Calculated properties

Compound & Space group & Theory & Remark & Result \\
\hline
In(110) [I4/mmm]/HfO₂(111̄) [P2₁/c] interface, fit 2 & - & r2SCAN+rVV10 & this method failed a lab check: work of separation & work of separation 0.600 J/m² \\
W2Be & I4/mcm & PBEsol & - & volume 12.9 Å³/atom \\